Computed values

We ran GGA-PBEsol on a (100) slab of La₂SbTe₃ (P4/nmm) (film thickness 8.8 Å) and found that its surface energy is 0.70 J/m².
We ran HSE on a (0001) slab of Ca₈Pd₆Sr (R3̄) (film thickness 12.0 Å) (remark: doubtful: it includes the strain energy of another functional's geometry) and found that its surface energy is 0.47 J/m².
When a (101) slab of TiZn (P4/mmm) (film thickness 4.5 Å) is calculated with r2SCAN+rVV10, the surface energy is 2.09 J/m².
When a (100) slab of Ag₅Pt₇ (P2/m) (film thickness 5.9 Å) is calculated with r2SCAN+SOC (remark: doubtful: it includes the strain energy of another functional's geometry), the surface energy is 1.78 J/m².
When a (010) slab of Sb₅SeY₆ (C2/m) (film thickness 12.8 Å) is calculated with HSE (remark: doubtful: it includes the strain energy of another functional's geometry), the surface energy is 1.15 J/m².
When a (100) slab of AsIrSb (P2₁/c) (film thickness 11.6 Å) is calculated with SevenNet-0 (machine-learned potential), the surface energy is 0.70 J/m².
We ran r²SCAN on a (110) slab of BeCN₂ (I4̄2d) (film thickness 10.9 Å) and found that its surface energy is 0.32 J/m².
When a (110) slab of BaH₄Mg (Cmcm) (film thickness 7.9 Å) is calculated with GGA-PBEsol, the surface energy is 0.62 J/m².
When a (112̄0) slab of Al₂Ge₂O₈Sr (P3̄) (film thickness 8.0 Å) is calculated with HSE, the surface energy is 1.35 J/m².
We ran r²SCAN on a (100) slab of InNi₂Sc₂ (P4/mbm) (film thickness 7.1 Å) and found that its surface energy is 1.57 J/m².
When a (100) slab of Au₄Ti₃ (I4/mmm) (film thickness 6.7 Å) is calculated with PET-OMat-S (machine-learned potential), the surface energy is 1.75 J/m².
When a (010) slab of As₂AuIn (C2/m) (film thickness 5.5 Å) is calculated with rMS-RPBEl (remark: doubtful: it includes the strain energy of another functional's geometry), the surface energy is 0.65 J/m².
When a (110) slab of Ag₂F₅ (C2/c) (film thickness 9.6 Å) is calculated with HSEsol (remark: doubtful: it includes the strain energy of another functional's geometry), the surface energy is -0.14 J/m².
We ran r²SCAN on the (10-11) surface of Mg3Pd4Al2 (P-3m1) (10.3 Å film) and found that its surface energy is 1.57 J/m².
We ran GGA-PBEsol on a (100) slab of BiFO₂Pb (P2₁/m) (film thickness 12.3 Å) and found that its surface energy is 0.31 J/m².
When a (001) slab of Cu₂V₃ (I4/mmm) (film thickness 13.7 Å) is calculated with HSE (remark: doubtful: it includes the strain energy of another functional's geometry), the surface energy is 2.02 J/m².
When a (100) slab of Fe₂Ni (Pnma) (film thickness 10.0 Å) is calculated with BLYP (remark: doubtful: it includes the strain energy of another functional's geometry), the surface energy is 1.91 J/m².
We ran r²SCAN on a (110) slab of rock-salt scandium monoselenide (Fm3̄m) (film thickness 3.8 Å) and found that its surface energy is 0.86 J/m².
When the (100) surface of CoSn4 (P4/nbm) (6.2 Å film) is calculated with LDA (remark: doubtful: it includes the strain energy of another functional's geometry), the surface energy is 0.55 J/m².
We ran optB88-vdW on a (100) slab of AlPd₂Sr₂ (Fdd2) (film thickness 5.1 Å) (remark: doubtful: it includes the strain energy of another functional's geometry) and found that its surface energy is 0.93 J/m².
When a (100) slab of CoRuSi₂Ti₂ (Pmn2₁) (film thickness 7.6 Å) is calculated with r²SCAN, the surface energy is 2.63 J/m².
We ran PET-OMat-S (machine-learned potential) on a (101̄0) slab of AsCuMg (P6₃mc) (film thickness 10.6 Å) and found that its surface energy is 0.96 J/m².
We ran HSE12s on a (110) slab of RuSnTiV (F4̄3m) (film thickness 11.1 Å) (remark: doubtful: it includes the strain energy of another functional's geometry) and found that its surface energy is 2.13 J/m².
When a (101̄0) slab of AuBa₆Pt₂ (P3̄1m) (film thickness 13.7 Å) is calculated with r²SCAN, the surface energy is 0.54 J/m².
When the (100) surface of Si3C2Ge (Pmn21) (6.2 Å film) is calculated with PET-MAD-S 1.6 (machine-learned potential), the surface energy is 1.59 J/m².
We ran GGA-PBEsol on a (100) slab of FO₄Rb₃ (I4/mmm) (film thickness 8.1 Å) and found that its surface energy is 0.27 J/m².
We ran SevenNet-l3i5 (machine-learned potential) on a (112̄0) slab of CsLa₂O₄Rb (P6̄m2) (film thickness 9.3 Å) and found that its surface energy is 0.49 J/m².
We ran GGA-PBEsol on the (110) surface of RhNiZn2 (Fm-3m) (6.2 Å film) and found that its surface energy is 1.91 J/m².
We ran PET-OMat-S (machine-learned potential) on a (010) slab of Br₂K (C2/m) (film thickness 4.9 Å) and found that its surface energy is 0.08 J/m².
As measured, SiO2 (phase not stated) has a mean surface energy of 0.287 J/m² (surface free energy in vacuo). When the (100) surface of stishovite (SiO2) (P42/mnm) (8.4 Å film) is calculated with GGA-PBEsol, the surface energy is 1.31 J/m².
When the (100) surface of ZrNbGa (I4/mmm) (5.7 Å film) is calculated with SevenNet-0 (machine-learned potential), the surface energy is 1.94 J/m².
When a (112̄0) slab of C₂TiV₂ (R3̄m) (film thickness 5.9 Å) is calculated with r2SCAN+D3(BJ), the surface energy is 3.93 J/m².